Computed values

Calculations on randomly distributed substitutional Zn on Mo sites in molybdenum (space group Im-3m) (concentration of 3.0 per 100 host sites) with DFT-PBEsol yield a typical nearest-neighbour Zn–Zn separation of 5.30 Å, a typical nearest-neighbor distance from Zn to Mo of 2.72 Å and a typical nearest-neighbour Mo–Mo separation of 2.68 Å.